DFT results

With r²SCAN, we obtain for LiLaPd₆B(101) surface in P4₂/mmc a workfunction of 4.04 eV.
With r²SCAN, we obtain for PaCo₂Al(331) surface in Fm3̄m a workfunction of 3.67 eV.
With r²SCAN, we obtain for Zr₅CN₄(101̄2) surface in P6₃/mmc a workfunction of 3.02 eV.
Calculations on the (101) surface of AcRu2Ge2 in Fddd with r²SCAN yield a workfunction of 3.77 eV.
Calculations on the (210) surface of MnRhGe in Pnma with r²SCAN yield a workfunction of 4.48 eV.
Calculations on the (11-20) surface of ZrGa2 in P63/mmc with r²SCAN yield a workfunction of 4.35 eV.
With r²SCAN, we obtain for CoRu₃Si₄(211) surface in Im3̄m a workfunction of 4.82 eV.
With r²SCAN, we obtain for TiV₂Tc₂(105) surface in P4/mmm a workfunction of 4.68 eV.
With r²SCAN, we obtain for LaCuSi(101̄3) surface in P6₃/mmc a workfunction of 3.01 eV.
Calculations on the (332) surface of Nb4CoGa in P4/mcc (no spin) with r²SCAN yield a workfunction of 4.26 eV.
With r²SCAN, we obtain for Au₂InTe₆(0001) surface in P3̄1m a workfunction of 5.08 eV.
Calculations on InV₂O₅(023) surface in Cmcm with r²SCAN yield a workfunction of 4.29 eV.